Simulation summary

[HSE06] tetragonal Mg2Sc2Ir4B (I4/mmm), (101) surface plane, 9.4 Å thin film (remark: doubtful: it includes the strain energy of another functional's geometry): γ_surf = 1.71 J/m^2
[vdW-DF-C09] tetragonal Cr2Rh3Zn (P4/mmm): magnetization M = 0.88 μB/atom
[PBEsol] Cs3Cl2Br (P-3m1), O substituting for Cl, 1 in 8: total magnetic moment per cell = 1 Bohr magnetons
[HSE06+D3(BJ)] monoclinic TiMo3S2Se6 (Cm), As-for-S substitution (AsS) (next to 3 Mo), substituted fraction x = 1/4: density of states within about 0.4 eV of the Fermi energy = 0.237 states/eV per atom